When ZrGe2O6 in P-31m (ion: H, by: interstitial, directions: 1) is calculated with a search for hops corrected in HSE06 (with a learned potential, which alone relaxed some or all structures), the migration barrier for interstitial H along the easiest path, by HSE06 is 1.41 eV. When orthorhombic titanium tin oxide (TiSnO₄) in Cmmm is calculated with HSE06 (on a learned potential's structures, which DFT didn't relax again where its forces were small, with any size correction from that potential's own relaxations, and in HSE06's lattice), the migration barrier for interstitial H along the easiest path, by HSE06 is 0.819 eV. We ran HSE06 (on a learned potential's structures, which DFT didn't relax again where its forces were small, with any size correction from that potential's own relaxations, and in HSE06's lattice) on ilmenite-type ZnGeO₃ and found that its migration barrier for interstitial H along the easiest path, by HSE06 is 0.844 eV. When warwickite MgGaO(BO₃) (ion: H, by: interstitial, directions: 1) is calculated with a search for hops corrected in HSE06 (with a learned potential, which alone relaxed some or all structures), the migration barrier for interstitial H along the easiest path, by HSE06 is 0.06 eV. We ran HSE06 (on a learned potential's structures, which DFT didn't relax again where its forces were small, with any size correction from that potential's own relaxations, and in HSE06's lattice) on rhombohedral LiNO₃ in R-3c and found that its migration barrier for interstitial H along the easiest path, by HSE06 is 0.266 eV. We ran a search for hops corrected in HSE06 (with a learned potential, which alone relaxed some or all structures) on monoclinic Ba₂MoO₃F₄ in Cc (ion: H, by: interstitial, directions: 1) and found that its migration barrier for interstitial H along the easiest path, by HSE06 is 0.391 eV. We ran a search for hops corrected in HSE06 (with a learned potential, which alone relaxed some or all structures) on monoclinic TbGeO₃Cl in C2/m (ion: H, by: interstitial, directions: 1) and found that its migration barrier for interstitial H along the easiest path, by HSE06 is 0.662 eV. When trigonal zinc manganese niobium oxide (Zn₂Mn₂Nb₂O₉) in P-3c1 is calculated with a search for hops corrected in HSE06 (with a learned potential, which alone relaxed some or all structures), the migration barrier for interstitial H along the easiest path, by HSE06 is 0.573 eV. When monoclinic yttrium niobium oxide (Y₅Nb₂O₁₂) in C2/m is calculated with a search for hops corrected in HSE06 (with a learned potential, which alone relaxed some or all structures), the migration barrier for interstitial H along the easiest path, by HSE06 is 0.899 eV. When Ba3Ta4O12 in Im-3m is calculated with a search for hops corrected in HSE06 (with a learned potential, which alone relaxed some or all structures), the migration barrier for interstitial H along the easiest path, by HSE06 is 1.66 eV. We ran a search for hops corrected in HSE06 (with a learned potential, which alone relaxed some or all structures) on GGG (Gd₃Ga₅O₁₂) (ion: H, by: interstitial, directions: 1) and found that its migration barrier for interstitial H along the easiest path, by HSE06 is 0.507 eV. We ran a search for hops corrected in HSE06 (with a learned potential, which alone relaxed some or all structures) on Y3InO6 in R-3 (ion: H, by: interstitial, directions: 1) and found that its migration barrier for interstitial H along the easiest path, by HSE06 is 0.94 eV. We ran a search for hops corrected in HSE06 (with a learned potential, which alone relaxed some or all structures) on monoclinic strontium gallium oxide (SrGa₄O₇) in C2/c and found that its migration barrier for interstitial H along the easiest path, by HSE06 is 0.775 eV. We ran a search for hops corrected in HSE06 (with a learned potential, which alone relaxed some or all structures) on tetragonal strontium gallium tantalum oxide (Sr₂GaTaO₆) in I4/m and found that its migration barrier for interstitial H along the easiest path, by HSE06 is 0.439 eV. We ran HSE06 (on a learned potential's structures, which DFT didn't relax again where its forces were small, with any size correction from that potential's own relaxations, and in HSE06's lattice) on rhombohedral calcium titanium oxide (CaTiO₃) in R-3 and found that its migration barrier for interstitial H along the easiest path, by HSE06 is 0.856 eV. When rhombohedral barium manganese oxide (Ba₃Mn₂O₈) in R-3m is calculated with HSE06 (on a learned potential's structures, which DFT didn't relax again where its forces were small, with any size correction from that potential's own relaxations, and in HSE06's lattice), the migration barrier for interstitial H along the easiest path, by HSE06 is 0.395 eV. We ran HSE06 (on a learned potential's structures, which DFT didn't relax again where its forces were small, with any size correction from that potential's own relaxations, and in HSE06's lattice) on hexagonal ZnTiO₃ and found that its migration barrier for interstitial H along the easiest path, by HSE06 is 0.686 eV. We ran a search for hops corrected in HSE06 (with a learned potential, which alone relaxed some or all structures) on CrV2O5 in Cc (ion: H, by: interstitial, directions: 1) and found that its migration barrier for interstitial H along the easiest path, by HSE06 is 1.333 eV. We ran HSE06 (on a learned potential's structures, which DFT didn't relax again where its forces were small, with any size correction from that potential's own relaxations, and in HSE06's lattice) on calcite-type VBO₃ and found that its migration barrier for interstitial H along the easiest path, by HSE06 is 0.846 eV.